Computed values

Q: What does r2SCAN molecular dynamics give for one impact of a neutral 6.8 eV Xe atom on bare Pt(111) slab (incidence angle 30° from the surface normal, impact parameters 1.38 and 1.12 Å to two top-layer Pt atoms, slab at 0 K) (remark: one trajectory, not a mean)?
A: The greatest depth of the Xe (below the host's highest atom, negative above it) is -1.80 Å, the closest approach of the projectile to any Pt atom is 2.15 Å and the greatest recoil energy of any of the slab's Pt atoms is 1.76 eV.